A neutral Mn vacancy in CsMnF4 (P4/n) (24-atom cell) was studied in DFT-PBEsol, where its net spin moment of the cell equals 11 μB and its largest spin moment on one atom equals 3.164 μB.

A neutral vacancy on the strontium sublattice (V_Sr) in PdSrSb (No. 109) (30-atom simulation cell, with respect to the elemental phases) was studied in hybrid DFT (HSE06) (remark: doubtful: it includes the strain energy of another functional's geometry), where its formation energy equals 4.16 eV.

Within DFT (r2SCAN), Cu12Al3Ti (No. 42) is found to have a density of 7.588 g/cm³, a mean distance to the nearest neighbour of 2.529 Å, a lattice constant a of 8.433 Å, a lattice constant b of 10.22 Å, a lattice constant c of 9.054 Å and a mean distance from Ti to its 12 nearest neighbours of 2.611 Å.

The (100) surface of La5RuSe4 (I4/m) (9.5 Å film) was studied in hybrid DFT (HSE06) (remark: doubtful: it includes the strain energy of another functional's geometry), where its surface energy equals 0.81 J/m2.

PtPdSb2(10-10) surface (No. 164) (t_film = 14.3 Å) was studied in DFT (r2SCAN), where its work function equals 4.68 eV.

Niobium-site lithium (Li_Nb) in AuNb3 (No. 223) (1 out of 24) was studied in hybrid DFT (HSE06), where its substitution energy equals 0.35 eV.

GaYSe2 (No. 160) was studied in DFT (r2SCAN), where its shear modulus (Hill average) equals 22.69 GPa, its Young's modulus (Hill average) equals 57.02 GPa, its Poisson's ratio (Hill average) equals 0.257, its longitudinal speed of sound in a polycrystal equals 3.727 km/s, its transverse speed of sound in a polycrystal equals 2.133 km/s and its elastic Debye temperature equals 237.1 K.

Sulfur-site tellurium (Te_S) in Al2Ag2SSe3 (No. 5) (1 out of 4) was studied in DFT (r2SCAN), where its substitution energy equals 1.14 eV.

Within DFT (LDA), the (11-20) surface of BaRhBiO6 (P312) (5.4 Å film) is found to have an ionization energy of 6.03 eV.

In6Ni4La(1 0 0) surface (No. 121) (t_film = 10.0 Å) was studied in DFT-PBEsol, where its work function equals 4.23 eV.

A neutral vacancy on the aluminum sublattice (V_Al) (site 1 of 5) in Al5GaP3As3 (No. 25) (24-site supercell) was studied in DFT (r2SCAN) (remark: doubtful: the moment doesn't fit the electron count, so bands are partly filled on this k-mesh), where its theoretical widest gap near the Fermi level equals 0.900 eV and its theoretical gap between filled and empty levels equals 0.000 eV.

PtCo(11-20) surface (No. 160) (t_film = 6.7 Å) was studied in PET-OMat-S (machine-learned potential), where its surface energy equals 2.13 J/m2.

cubic rubidium hexaiodopalladate(1 1 1) surface (t_film = 12.8 Å) was studied in rev-vdW-DF2, where its ionization energy equals 5.40 eV.

The (11-20) face of rubidium hexafluororuthenate(V) (RbRuF6) (No. 166) (t_film = 11.7 Å) was studied in hybrid DFT (HSE06), where its ionization energy equals 9.69 eV.

A neutral vacancy on the silicon sublattice (V_Si) (next to 1 Mo, 5 Si and 4 W) in MoW3Ge2Si6 (No. 6) (24-site supercell) was studied in DFT (r2SCAN), where its mean outward shift of the defect site's first shell of neighbours equals -0.023 Å and its largest shift of a host atom equals 0.137 Å.

Within r2SCAN+rVV10, Ga4NiTi5(1 0 1) surface (No. 123) (t_film = 11.0 Å) (remark: doubtful) is found to have a density of states within about 0.2 eV of the Fermi level of 0.648 states/eV per atom, a spin polarisation near the Fermi level of 8.09 % and a largest spin moment on one atom of 1.417 μB.